Computed values

[WC] V4Pd4Ag3Au (C2) (remark: doubtful: it includes the strain energy of another functional's geometry): formation energy from the elements = 0.0 eV atom⁻¹
[r²SCAN] tetragonal Ga2 Se5 (I4/m): formation energy from the elements = -0.5 eV atom⁻¹
[rev-vdW-DF2] Te4BiAs3Cl4 (Cm) (remark: doubtful: it includes the strain energy of another functional's geometry): formation energy from the elements = -0.5 eV atom⁻¹
[r2SCAN+SOC] VMo2 (Cmcm): formation energy from the elements = -0.1 eV atom⁻¹
[PBEsol+D3(BJ)] rhombohedral potassium tribromide (R-3m): formation energy from the elements = -1.3 eV atom⁻¹
[GGA-PBEsol] orthorhombic Ga1 Pt1 Sc1 (Pnma): formation energy from the elements = -1.1 eV atom⁻¹
[HSE] monoclinic Hg1 Mg2 S2 Se2 Zn1 (C2): formation energy from the elements = -1.0 eV atom⁻¹
[GGA-PBEsol] TaCo5Al4 (P4/mmm): formation energy from the elements = -0.5 eV atom⁻¹
[GGA-PBEsol] RbAgAu2Se2 (C2/m): formation energy from the elements = -0.4 eV atom⁻¹
[SevenNet-0+D3(BJ) (machine-learned potential)] In4SeS3 (P1) (remark: doubtful: it relaxed to a cell whose proportions differ from the given one's by over 8%): formation energy from the elements = -0.6 eV atom⁻¹
[BEEF-vdW] orthorhombic Cr1 Mn5 (Amm2) (remark: doubtful: it includes the strain energy of another functional's geometry): formation energy from the elements = 0.1 eV atom⁻¹
[mBEEF] MgNi2AuN (P4/mmm) (remark: doubtful: it includes the strain energy of another functional's geometry): formation energy from the elements = -0.3 eV atom⁻¹
[r2SCAN+D4] monoclinic Be1 S2 Zn1 (Cm): formation energy from the elements = -1.2 eV atom⁻¹
[r2SCAN+D3(BJ)-ATM] triclinic In1 Se3 (P1), nanosheet, 1 layer: formation energy from the elements = -0.3 eV atom⁻¹
[r²SCAN] monoclinic Ge5 Ni4 Si1 Sn2 Sr4 (Cm): formation energy from the elements = -0.5 eV atom⁻¹
[OFR2] monoclinic strontium triarsenide (C2/m) (remark: doubtful: it includes the strain energy of another functional's geometry): formation energy from the elements = -0.7 eV atom⁻¹
[vdW-DF3-opt1] rhombohedral Hg1 Se2 Te2 Zn3 (R3m) (remark: doubtful: it includes the strain energy of another functional's geometry): formation energy from the elements = -0.4 eV atom⁻¹
[HSE] hexagonal As1 Au1 C2 Mn4 (P-6m2) (remark: doubtful: it includes the strain energy of another functional's geometry): formation energy from the elements = 0.2 eV atom⁻¹
[r²SCAN] orthorhombic ordered Hf0.5Ti0.5Pd2 (Cmmm): formation energy from the elements = -0.7 eV atom⁻¹
[GGA-PBEsol] ThAu2In (Fm-3m): formation energy from the elements = -0.6 eV atom⁻¹
[rVV10] monoclinic B2 F8 Mg1 (C2/m): formation energy from the elements = -3.1 eV atom⁻¹
[r2SCAN+rVV10] orthorhombic Fe2 Ru4 Si3 Ti3 (Imm2): formation energy from the elements = -0.8 eV atom⁻¹
[BEEF-vdW] trigonal Co2 P2 Ti1 (P-3m1) (remark: doubtful: it includes the strain energy of another functional's geometry): formation energy from the elements = -0.8 eV atom⁻¹
[GGA-PBEsol] CaPd4Ge2 (P42/mnm): formation energy from the elements = -0.7 eV atom⁻¹